Simulation summary

formula; space group; theory; lattice constant a [Å]; lattice constant b [Å]; lattice constant c [Å]; density [g/cm³]; mean distance to the nearest neighbour [Å]; β of the conventional cell [°]
Bi1 K6 Na6 Sb3; Cm; DFT-r2SCAN; 23.47; 5.574; 9.655; 2.732; 3.347; 114.3